Simulation summary

PBEsol predicts that O interstitial at the asymmetric Σ23 (5 -14 3)/(-5 -13 6) grain boundary in bcc Mo (40.5° misorientation) (MLFF-screened site, rank 8 out of 86 counting from the most stable, areal solute concentration 0.66 atoms/nm²) (remark: not checked against measurements) has a segregation energy from its most stable site in bulk Mo (negative if bound) of -2.04 eV.